Computed values

aqueous [Ba(C3H2O4)(OH)(H2O)5]⁻, dodecahedral, singlet, ligand bound by 2 carboxyl O; ligand, in any protonation state: malonate by ωB97M-V/SMD//B3LYP-D4 with 12 explicit outer waters (remark: a species may have a lower form) -> total outer-water charge (IAO) -0.39 e
solid Gd(C11H21Si2)3 (C11H21Si2 has SMILES C[Si](C)(C)c1cc[c-]([Si](C)(C)C)c1), molecular solid, P21/c, 4 f.u. per primitive cell, assumed isostructural with the yttrium analogue by rev-vdW-DF2 -> calculated density 1.281 g/cm^3, unique-axis lattice constant 13.529 Å
GaSb (F-43m), S on Sb's site at the Sb core of the 30° Shockley partial, Burgers vector 1/6⟨112⟩, line along ⟨110⟩, glide plane (111), core structure: glide set, with its core atoms paired along the line, one defect per 17.3 Å of line by HSE06 on r²SCAN geometries (remark: the same calculation in r2SCAN missed its lab check in Si; includes the potential of a charged line, which depends on the cell; an electronic state is unsure) -> defect–dislocation binding energy at EF = EV + 0.1 eV, positive for attraction 0.26 eV, defect–dislocation binding energy at EF = EV + 0.65 eV, positive for attraction 1.28 eV
α-quartz SiO2 (P3221), C_O-P_Si associate, M_tot = 1 μ_B at q = +2, M_tot = 2 μ_B at q = +1, metastable state at q = +1 by r2SCAN (remark: one charge is never the lowest (negative U); it has rearranged away from the named sites; a lower electronic state was found; the pair isn't bound at some charges; the carrier changes its orbital on the way; one vibration describes it poorly; such barriers missed their lab check, and real ones can be far lower) -> Marcus barrier for electron capture in charge state +2 0.33 eV, hole capture barrier Eb (classical, CCD, initial charge state q = +1) 0.15 eV, non-radiative hole-capture barrier by Marcus theory, starting from charge state +1 0.00 eV
the gas-phase reaction Mo(MeCp)(CO)2(NO) + SiH(OSiH3)3 → MoH(CO)2(NO) + Si(OSiH3)3(cyclo[C(CH3)CHCHCHCH]), second reactant: a molecular model of a hydride; surface modeled: silica by ωB97X-D3(BJ) -> molar activation entropy from infinitely separated reactants along the singlet reaction path at 1 bar and 298 K -236.4 J/(mol K), ΔZPVE from the separated reactants to the singlet TS 4.1 kJ mol⁻¹
zircon-type HfSiO4, La_Hf-H_i associate, charge -1, spin 1/2, about C1 symmetry, nucleus: O with 1 Si at 1.63 Å, 1 Hf at 2.11 Å and 1 La at 2.50 Å, 1.91 Å from the atom with the most spin by PBEsol on HSE06 geometries (remark: this charge is never the stable one) -> ¹⁷O isotropic hyperfine coupling constant -49.1 MHz, axial component of the ¹⁷O hyperfine tensor, (A∥ − A_iso)/2 -26.1 MHz, nuclear quadrupole coupling constant of ¹⁷O -3.13 MHz, local spin population from Voronoi analysis 0.155 electrons
beta-Ga2O3 (C2/m), C_O-Zn_Ga associate, charge 0, spin 1/2, on the Ga site with 4 O at a mean 1.84 Å and the O site with 3 Ga at a mean 1.87 Å, about C1 symmetry, nucleus: O with 1 Zn at 1.95 Å and 3 Ga at 1.97 to 2.02 Å, 2.92 Å from the atom with the most spin by PBEsol on HSE06 geometries -> ¹⁷O isotropic hyperfine coupling constant -12.7 MHz, axial component of the ¹⁷O hyperfine tensor, (A∥ − A_iso)/2 -6.78 MHz, nuclear quadrupole coupling constant of ¹⁷O -0.50 MHz, local spin population from Voronoi analysis 0.041 electrons
nitrided SiO2 on the polar faces of 4H-SiC, C atom (bonded to 2 H at 1.09 Å and 2 Si at 1.93 to 1.97 Å; bonded to the added H; 1.3 Å into the amorphous SiO2 from the interface at the Si face (0001) of 4H-SiC) at interstitial H (charge 0; spin moment 1 μB; 1.5 Å into the amorphous SiO2 from the interface at the Si face (0001) of 4H-SiC) in a stack by PBEsol ΔSCF on HSE06 geometries (remark: atoms' shifts narrowly missed their lab check; one small model of the interface; includes a wider rearrangement of the stack; atoms move off their sites) -> initial-state contribution to the C 1s core-level shift relative to the same atom without the defect -0.83 eV, core-hole screening contribution to the C 1s shift with respect to the same atom in the absence of the defect 0.81 eV
amorphous In-Zn-O with In:Zn = 1:3, O atom (bonded to 2 In and 1 Zn at 1.90 to 2.12 Å), sample 5, generated by quenching, no defect introduced by r2SCAN (remark: such values missed their lab check; a learned potential made the glass) -> ¹⁷O NMR quadrupolar coupling parameter C_Q -3.05 MHz, EFG asymmetry parameter η 0.77
a-La2Hf2O7, reaction Hf-O + NH3 → Hf-NH2 + H-O of one molecule with one Hf-O bond, single site picked for low TS energy, d(Hf–O) = 2.03 Å, attacked Hf coordination 6 O, leaving O coordination 1 Hf + 3 La, angles to the bond at that O = 87°, 95°, 96° by rev-vdW-DF2 on r²SCAN+rVV10 geometries (remark: barely checked against measurements; a learned potential made the glass; other bonds change too; probably about 0.2 eV too low, to judge by coupled cluster on molecules; the search is unsure in glasses with a metal; the attacked bond doesn't fully break; a higher saddle may lie on the way) -> relative TS energy ΔETS (w.r.t. the gas-phase reactant and guest-free glass) 0.87 eV
non-crystalline In–Ga–Zn oxide with [In]:[Ga]:[Zn] = 2:3:1, O atom (neighbours Ga at 1.94 Å (which has 6 O), Ga at 1.97 Å (5 O), In at 2.06 Å (5 O); 2.81 Å from the defect) at an O vacancy (charge 0; the missing O was bonded to 2 In and 1 Ga; nearest metals In at 2.2 Å, In at 2.3 Å, Ga at 2.9 Å, In at 3.0 Å and Zn at 3.4 Å) by LAK with a full core hole on r²SCAN geometries (remark: such values missed their lab check; a learned potential made the glass; it may ionize in a larger cell) -> O K-edge XANES onset shift (same atom, with defect minus without) -0.97 eV, shift in the center of gravity of the O K-edge absorption relative to the same atom without the defect -0.08 eV
bare Ta(110), ordered monolayer of the phosphonic acid C18H39O3P (R-PO(OH)2 → RPO3* + H2, R = octadecyl), 3.72 molecules per nm², 2 per cell by optB88-vdW on rev-vdW-DF2 geometries (remark: not checked against measurements) -> reaction energy per molecule relative to the uncoated surface and gas-phase molecules (negative = favorable) -6.26 eV
bare amorphous InGaZnO4, one impact of a neutral 25 eV Ar atom, incident along the normal, on a line that passes 0.86 Å from O 2.0 Å below the top and 1.02 Å from Zn 2.0 Å below the top, slab at 0 K, depths below the host's highest atom, negative above it by r²SCAN molecular dynamics (remark: one trajectory, not a mean; a learned potential made the glass) -> distance from the impinging particle to its closest neighbor after 70.7 fs of simulation time 2.72 Å, distance from the impinging particle to its closest neighbor after 88.7 fs of simulation time 2.90 Å, distance from the impinging particle to its closest neighbor after 106.7 fs of simulation time 3.10 Å, distance from the impinging particle to its closest neighbor after 124.7 fs of simulation time 3.30 Å, distance from the impinging particle to its closest neighbor after 142.5 fs of simulation time 3.46 Å
Si2N2O (amorphous, surface groups per nm²: 1.7 NH2, 3.4 OH, 3.4 NH), etch step (*N)(*O)2SiF + HF(g) + NH3(g) → (*N)(*O)SiF2 + *OH + NH3(g) (HF breaking the Si-O back bond, with NH3 as the proton's relay), at the Si initially bonded to F (1.59 Å), O (1.62 Å), O (1.62 Å) and N (1.70 Å), breaking its 1.62 Å bond, 1.18 nm² cell by r²SCAN+rVV10 (remark: one patch of a glass that a learned potential made; one site of one small amorphous model; the surface is metastable, as it has a lower form) -> E_HOMO (slab, before reaction, vs. vacuum) -6.01 eV, slab conduction band minimum (CBM) including surface states, relative to vacuum, before reaction -1.52 eV
NH3-promoted aqueous hydrolysis of the Si-Si bond of SiH2F-SiH3 (Si cluster model), 3 extra explicit H2O, [etchant] = 1 M, associative pathway by LC-ωPBE-D3(BJ)/SMD//B3LYP-D4 (remark: this method missed its lab check; in ωB97M-V/SMD it lies below a neighboring minimum, so is no barrier from that side) -> free energy of the H-transfer transition state TS3 relative to the isolated reactants at 25 °C 39.4 kJ mol⁻¹
HfZrO4 (Pc), Sr on Hf's site next to a vacancy of O, polar orthorhombic phase, Hf and Zr in alternate (001) planes, charge +1, spin 1/2, on the O site with 2 Hf and 1 Zr at a mean 2.11 Å, about C1 symmetry, nucleus: Hf with 8 O at 2.05 to 2.83 Å, 2.83 Å from the atom with the most spin by DD-PBE0 on HSE06 geometries (remark: this charge is never the stable one) -> local spin population from Voronoi analysis -0.007 electrons
F/2H-MoS2 (adatom on a free-standing monolayer, εxx = εyy = +4%) by HSE06 (remark: such sites, shapes and spins missed their lab check) -> h_F above the outer atomic plane (q = -1) 1.61 Å, atomic charge of F by Bader partitioning, total charge -1 -0.75 e
wurtzite-type ZnO with sodium substituted on 4.17% and indium on 4.17% of the cation sites, cell relaxed to zero stress, single Zn44Na2In2O48 SQS, all units switched together via the layered hexagonal phase by HSE06 on r²SCAN+rVV10 geometries -> computed VBM–CBM gap (at the transition state) 2.47 eV
the third transition state in the aqueous cleavage of the Si-N bond of Si(NH2)2(OH)-NHSiH3 (a cluster model of silicon nitride) by H3PO4, 2 further explicit waters, etchant at 1 mol/L, associative path; at this point: 2 H transfers by ωB97M-V/SMD//B3LYP-D4 -> Wiberg bond index (WBI) for the Si-N bond to the departing group 0.59, charge of the central Si in Knizia's intrinsic atomic orbital scheme 1.75 e, IAO partial charge of the leaving nitrogen atom -1.10 e
antipolar o-HfO2 (Pbca) with Ce substituted at 12.5% of the cation sites, lattice-matched to the polar phase's (111) plane under 0% biaxial strain, own minimum-energy orientation, cation disorder from a single Hf28Ce4O64 SQS by PBEsol (remark: not checked against measurements) -> shortest lattice parameter of the pseudocubic cell 5.064 Å, bpc (apc ≤ bpc ≤ cpc) 5.106 Å, longest pseudocubic lattice constant 5.256 Å
one Zn adatom at the A step of Ru(0001), the step with a square microfacet by transition-state theory on r²SCAN+rVV10 with PBEsol's prefactor (remark: this method missed its lab check on barriers; the slab's magnetism may be an artefact) -> per-path rate constant for adatom hopping on the terrace at 25 °C 4.4e+10 s⁻¹
the reaction SiH2I2* → SiH2I* + I* on Si-terminated NiSi2(111) precovered with 15.6 Ni per nm², 1.15 nm² cell by optB88-vdW//rev-vdW-DF2 (remark: the same calculation in rev-vdW-DF2 missed its lab check on clean surfaces' barriers) -> reverse reaction barrier with respect to separately adsorbed products 0.73 eV, transition-state energy referenced to the vapor-phase reactant -2.34 eV
IrSi (Pnma), La migration by the vacancy mechanism, on Si's site, paired with a vacancy of Si, axes b < a < c by r2SCAN (remark: this method missed its lab check; may not be converged with the cell's size; an upper bound) -> activation energy of diffusion at a fixed vacancy concentration -0.39 eV
Ti5Si3 (P63/mcm), iron diffusion via vacancies, on the Ti sublattice, in a pair with one Ti vacancy by RPBE on r²SCAN geometries -> m_Fe, lowest-energy state 1.61 Bohr magnetons
SiO2/Si0.5Ge0.5(001) strained to Si, O atom (bonded to 1 Si at 1.53 Å; 0.0 Å from the defect's centre; 5.5 Å into the amorphous SiO2 from the interface) at an O dangling bond (backed by one Si) (charge -1; 5.5 Å into the amorphous SiO2 from the interface) in a stack by r²SCAN ΔSCF on HSE06 geometries (remark: atoms' shifts narrowly missed their lab check; one small model of the interface; the alloy is an ordered stand-in) -> O 1s CLS vs. the same atom with the defect absent -5.19 eV
Si28B24N54C8H10 model of amorphous SiBCN with 8 at.% hydrogen, reaction Si-C + CH3OH → Si-OCH3 + H-C of one molecule with one Si-C bond, one representative site, d(Si–C) = 1.9 Å, attacked Si bound to 3 N + 1 C, leaving C to 2 B + 2 Si, ∠Si–C–X = 99°, 107°, 119° by r²SCAN on r²SCAN+rVV10 geometries (remark: barely checked against measurements; the glass is a bond-switching model; other bonds change too; this glass's gap and easiest reactions may be those of defects; probably about 0.2 eV too low, to judge by coupled cluster on molecules; the highest of 2 saddles; includes the molecule's move from another atom, where it may react more easily) -> activation energy relative to the molecule's lowest-energy state next to the bond 7.21 eV
amorphous In-Ga-O with In:Ga = 1:1, O atom (bonded to 2 In and 1 Ga; 3.04 Å from the defect) at an O vacancy (charge 0; the missing O was bonded to 3 In and 1 Ga; nearest metals In at 1.7 Å, In at 2.0 Å, In at 2.4 Å, Ga at 2.4 Å and Ga at 3.4 Å) by LAK on r²SCAN geometries (remark: such values missed their lab check; a learned potential made the glass) -> ¹⁷O NMR quadrupolar coupling parameter C_Q 4.36 MHz
CH2CO/RhSi(011) (MnP-type, b < a < c setting, Si-terminated) with 15.2 Si/nm² preadsorbed, slab area 1.58 × 10⁻¹⁴ cm² per cell by RPBE//rev-vdW-DF2 (remark: the same calculation in rev-vdW-DF2 missed its lab check on clean surfaces) -> adsorption energy (negative values indicate binding) -1.28 eV, coverage-induced change in adsorption energy from the clean surface (positive if weaker) -0.41 eV
cubic SrTiO3, Ag_i by r²SCAN with HSE06 band edges (remark: a lower state may be missing; such peaks were too low in GaN) -> emission peak energy for radiative hole capture in charge state +1 0.84 eV
monoclinic ZrO2 (P21/c), Mg_Zr-Ta_Zr associate, charge 0, spin 1/2, about C1 symmetry, nucleus: Ta with 7 O at 1.87 to 2.29 Å, part of the defect, 4.26 Å from the atom with the most spin by HSE06 (remark: transition-metal guests' couplings missed their lab check; this charge is never the stable one; the isotropic part lacks core polarization; in a test radical the isotropic part was over 25% off the all-electron value) -> anisotropic hf constant b(¹⁸¹Ta) (defined by A∥ = a + 2b) -0.11 MHz
H at an O vacancy site in amorphous In Hf oxide with In and Hf in the atomic ratio 5:1, H bound to a pair of In atoms at distances of 1.86 and 2.01 Å, q = +1, no O closer to H than the one at 2.64 Å by r2SCAN (remark: a learned potential made the glass; this method's wavenumbers just missed their lab check) -> highest harmonic wavenumber of H 1504 cm⁻¹, net Bader charge of H -0.46 e
hydroxylated wurtzite ZnO(0001) (5.6 bridging OH/nm²), surface O atom (bonded to Zn, and to Zr of the adsorbate; 0.6 Å above the adsorbate-free surface's top heavy atom) beside the adsorbed product of the step O-H* + ZrCp(NMe2)3 → O-Zr(C5H5)(NMe2)2* + HNMe2, θ = 0.92 nm⁻² by r²SCAN on r²SCAN+rVV10 geometries (remark: the slab has an unscreened polarization field; the product may have lower forms) -> O Bader charge (ground state) -1.19 e, q_Bader(O) with the core hole (hole charge included) -0.74 e